substitutional Si on the Co sublattice at the B20 CoSi(001)/Ta-terminated WC-type TaN(0001) coincidence interface, one antisite atom per 1.54 nm², 8:21 coincidence of surface cells, 0° rotation, TaN strained by -0.5% and -1.5%; DFT (r2SCAN) (remark: not checked against measurements; an idealized interface, with no sites tried inside the TaN; r2SCAN probably overstates its magnetism; the host has moments that may be an artifact; the interface was relaxed in a higher electronic state); energy of the solute at its most stable segregation site minus that on a substitutional site in bulk CoSi -1.64 eV
P substituted on the Si site in the B20 CoSi(001)/O-terminated low-quartz SiO2(0001) coincidence interface, on the highest-compression Si site, 1 solute per 1.54 nm², 8:7 surface-cell ratio, 0° in-plane rotation, SiO2 under 2.9% and 1.8% strain; DFT (r2SCAN) (remark: not checked against measurements; an idealized interface, with no sites tried inside the SiO2; the partner has distorted; r2SCAN probably overstates its magnetism; the host has moments that may be an artifact; the interface was relaxed in a higher electronic state); segregation energy relative to a substitutional site in bulk CoSi (negative = favorable segregation) -0.42 eV